Computed values

## LaHfGe3 [#194], (11-20) surface, 12.8 Å slab
r2SCAN+SOC results
calculated band-gap energy: 0.00 eV

## Pd2CuSn4 [R-3m]
HSEsol results
calculated band-gap energy: 0.00 eV

## Ti2MoSb [#123]
r2SCAN-L results
calculated band-gap energy: 0.00 eV

## RbSc5Te7Se [#8]
M06-HF results
calculated band-gap energy: 5.93 eV

## NbMnAs [#189], (10-10) surface, 22.3 Å slab
r²SCAN results
remark: not the ground state
calculated band-gap energy: 0.00 eV

## caesium nickel bromide [#194], (11-20) surface, 14.8 Å slab
r²SCAN results
calculated band-gap energy: 1.57 eV

## ordered W1.5Mo1.5Al [#155], (10-10) surface, 4.0 Å slab
HSE06 results
calculated band-gap energy: 0.00 eV

## Sc2CoGa [#225], (110) surface, 4.5 Å slab
HSE06 results
remark: not the ground state
calculated band-gap energy: 0.00 eV

## Co2Pt3Cu7 [#65]
r²SCAN results
calculated band-gap energy: 0.00 eV

## HgAl4Sb4Te [Cm]
HSE06 results
calculated band-gap energy: 1.54 eV

## Sc2ZrN3 [#164], (11-20) surface, 9.5 Å slab
HSE12s results
calculated band-gap energy: 0.00 eV

## InGa3TeSe3 [#8], freestanding sheet, 2-layer-thick film
HSE06+D3 results
calculated band-gap energy: 1.71 eV

## Pt3NiO8 [#166], freestanding sheet, 2-layer-thick film
vdW-DF2 results
calculated band-gap energy: 0.68 eV

## Sc2VC2 [C2/c], (110) surface, 9.1 Å film
HSE06 results
calculated band-gap energy: 0.00 eV

## NbPd2 [I4/mmm], (100) surface, 5.0 Å film
PBEsol results
calculated band-gap energy: 0.00 eV

## MnGa12 [#204]
HSE06 results
calculated band-gap energy: 0.00 eV

## ordered GeSe0.5Te0.5, freestanding sheet
HSE12 results
calculated band-gap energy: 0.98 eV

## Rb4Cu3AuO8 [#8]
PBEsol+U+D3(BJ) results
calculated band-gap energy: 0.95 eV

## In5GaP4As2 [#8]
M06 results
calculated band-gap energy: 1.20 eV

## Ni2HfGe2 [#139], (100) surface, 3.8 Å slab
PBEsol results
calculated band-gap energy: 0.00 eV

## Cs2AsPS6 [Imm2]
DSH results
calculated band-gap energy: 3.99 eV

## Sc8InS4 [#87]
HSE06 results
calculated band-gap energy: 0.00 eV

## NbMoSi [#62], (001) surface, 12.0 Å slab
HSE12s results
calculated band-gap energy: 0.00 eV

## TiRh3Au5 [Imm2]
r²SCAN results
calculated band-gap energy: 0.00 eV